According to DFT-r2SCAN, a neutral zinc vacancy in HfZnP2 (space group P3m1, trigonal) (zinc chemical potential at its upper limit) has a defect formation energy of 1.6 eV.
At the r2SCAN+U level, a neutral oxygen vacancy in Zn2Ni3O8 (space group C2/m, monoclinic) (oxygen chemical potential at its upper limit) shows a defect formation energy of 1.2 eV.
At the DFT-r2SCAN level, a neutral Se vacancy in SrCa2Cd2As2Se2 (space group R-3m) (Se-rich) shows a defect formation energy of 5.1 eV.
At the r2SCAN+rVV10 level, a neutral cadmium vacancy in HgCd5Te2Se4 (space group C2, monoclinic) (cadmium chemical potential at its upper limit) shows a defect formation energy of 2.8 eV.
According to DFT-r2SCAN, a neutral yttrium vacancy in Y2NiRhSi2 (space group Pmc2_1, orthorhombic) (yttrium chemical potential at its upper limit) has a defect formation energy of 3.7 eV.
According to DFT-r2SCAN, a neutral zinc vacancy in NiZn10Si9P20 (space group I-4, tetragonal) (zinc chemical potential at its upper limit) has a defect formation energy of 3.0 eV.
According to DFT-r2SCAN, a neutral zinc vacancy in Zn2SiS4 (space group C222_1, orthorhombic) (zinc chemical potential at its upper limit) has a defect formation energy of 3.2 eV.
At the DFT-r2SCAN level, a neutral oxygen vacancy in rhombohedral BiAlO3 (space group R3c, rhombohedral) (oxygen chemical potential at its upper limit) shows a defect formation energy of 5.2 eV.